Calculated properties

1. amorphous InGaO_x (In/Ga = 1/1), In atom (bonded to 6 O; 3.73 Å from the defect) at an O vacancy holding one H (charge -1; as H on metal; the missing O was bonded to 2 In and 1 Ga; nearest metals In at 1.8 Å, In at 2.1 Å, Ga at 2.1 Å, In at 3.7 Å and Ga at 3.7 Å): LAK on r2SCAN geometries (remark: such values missed their lab check, which had only other elements; a learned potential made the glass; metals trap two of the electrons, and in HSE06 such forms are almost never as stable as charge +1) quadrupole coupling C_Q of ¹¹⁵In 253 MHz
2. amorphous InGaZnO4, In atom (with a share of the trapped electrons; neighbours O at 2.15, 2.25, 2.29 and 2.31 Å; nearest metal Zn at 2.88 Å; 2.98 Å from the defect) at interstitial H (charge -1; as a hydroxyl; nearest metals Zn at 2.3 Å, Ga at 2.3 Å, Ga at 2.5 Å, Ga at 2.6 Å and Zn at 2.9 Å): LAK on r2SCAN geometries (remark: such values missed their lab check, which had only other elements; a learned potential made the glass; it may ionize in a larger cell; metals trap two of the electrons, and in HSE06 such forms are almost never as stable as charge +1) quadrupole coupling C_Q of ¹¹⁵In -287 MHz, field-gradient asymmetry η 0.44
3. amorphous InZnO_x (In/Zn = 1/3), In atom (bonded to 6 O; 3.92 Å from the defect) at interstitial H (charge -1; as a hydroxyl; nearest metals Zn at 2.2 Å, Zn at 2.4 Å, Zn at 2.4 Å, Zn at 2.4 Å and Zn at 2.4 Å): r2SCAN (remark: such values missed their lab check, which had only other elements; a learned potential made the glass; it may ionize in a larger cell; metals trap two of the electrons, and in HSE06 such forms are almost never as stable as charge +1) quadrupole coupling C_Q of ¹¹⁵In 142 MHz, field-gradient asymmetry η 0.65
4. amorphous In-Ga-Zn oxide (In:Ga:Zn = 5:1:6), In atom (bonded to 7 O; 3.95 Å from the defect) at an O vacancy holding one H (charge -1; as H on metal; the missing O was bonded to 3 In; nearest metals In at 1.9 Å, In at 2.2 Å, In at 2.4 Å, In at 2.5 Å and Ga at 3.6 Å): HSE06 on r2SCAN geometries (remark: such values missed their lab check, which had only other elements; a learned potential made the glass; it may ionize in a larger cell; metals trap two of the electrons, and in HSE06 such forms are almost never as stable as charge +1; includes a lasting rearrangement of the glass) quadrupole coupling C_Q of ¹¹⁵In -183 MHz
5. amorphous In2O3, In atom (bonded to 6 O; 3.76 Å from the defect) at interstitial H (charge -1; as H on metal; nearest metals In at 1.8 Å, In at 1.9 Å, In at 2.8 Å, In at 2.9 Å and In at 3.5 Å): HSE06 on r2SCAN geometries (remark: such values missed their lab check, which had only other elements; a learned potential made the glass; usually not the lowest form at this charge) quadrupole coupling C_Q of ¹¹⁵In 206 MHz
6. amorphous InZnO_x (In/Zn = 1/5), In atom (bonded to 4 O and 1 H; to 5 O without the defect; 2.11 Å from the defect) at an O vacancy holding two H (charge +2; as one H on metal and a hydroxyl; the missing O was bonded to 1 In and 3 Zn; nearest metals Zn at 1.9 Å, Zn at 2.2 Å, In at 2.3 Å, Zn at 2.8 Å and Zn at 3.1 Å): LAK on r2SCAN geometries (remark: such values missed their lab check, which had only other elements; a learned potential made the glass) quadrupole coupling C_Q of ¹¹⁵In 201 MHz
7. amorphous In-Ga oxide (In:Ga = 2:1), In atom (bonded to 5 O; 3.63 Å from the defect) at an O vacancy (charge +2; the missing O was bonded to 2 In and 1 Ga; nearest metals Ga at 1.8 Å, In at 2.5 Å, In at 2.6 Å, In at 2.9 Å and In at 3.4 Å): HSE06 on r2SCAN geometries (remark: such values missed their lab check, which had only other elements; a learned potential made the glass; includes a lasting rearrangement of the glass) quadrupole coupling C_Q of ¹¹⁵In 281 MHz
8. amorphous mixed oxide of indium, gallium and zinc in the atomic proportions 2:1:1, In atom (bonded to 6 O at 2.05 to 2.45 Å), quenched, defect-free, sample ID 6: r2SCAN with semicore states (remark: such values missed their lab check, which had only other elements; a learned potential made the glass) quadrupole coupling C_Q of ¹¹⁵In -263 MHz